Simulation summary

YPd<sub>2</sub>Zn<sub>4</sub>(100) slab (P4<sub>2</sub>/mnm), thickness t = 3.7 Å; r2SCAN+D3(BJ)-ATM; E<sub>surf</sub> 1.61 J/m^2
Y<sub>3</sub>Ir<sub>2</sub>NiAl<sub>3</sub>(10-10) slab (P-62m), thickness t = 17.9 Å; HSE06 hybrid DFT (remark: doubtful: it includes the strain energy of another functional's geometry); E<sub>surf</sub> 1.60 J/m^2
MgZr<sub>6</sub>Bi<sub>2</sub>(10-10) slab (P-62m), thickness t = 20.2 Å; DFT-LDA (remark: doubtful: it includes the strain energy of another functional's geometry); E<sub>surf</sub> 1.58 J/m^2
CaBe<sub>2</sub>P<sub>2</sub>(10-11) slab (P-3m1), thickness t = 8.7 Å; WC (remark: doubtful: it includes the strain energy of another functional's geometry); E<sub>surf</sub> 0.67 J/m^2